DFT results

[AM05] CuAg3Pb2Te6 (P1): calculated band gap = 0.00 eV